{"compound": "4H-SiC", "system": "(P_C + Cl_C) complex, most stable geometry for each charge state", "method": "HSE06 hybrid DFT", "remark": "not checked against measurements", "(0/-1) charge transition level above the VBM at -1.5% hydrostatic volume change [eV]": 3.071, "(0/-1) charge transition level above the VBM at +1.5% hydrostatic volume change [eV]": 3.024, "thermodynamic transition level ε(0/-1) relative to the valence band maximum under +2% biaxial strain in the (001) plane [eV]": 2.881, "CTL (0/-1) from the valence band edge at -1% strain, [100] uniaxial loading, most favourable orientation [eV]": 3.002, "CTL (0/-1) from the valence band edge at +1% strain, [100] uniaxial loading, most favourable orientation [eV]": 3.004}